Computed values

Task: estimate the HISS result for Al4Mo2Sc (space group I4/mmm).
Answer: density of states N(E) averaged over approximately EF ± 0.4 eV 0.322 states/eV per atom, Hill shear modulus 104.5 GPa, VRH Young's modulus 256.0 GPa, C11 282.6 GPa, C12 109.7 GPa and C13 58.58 GPa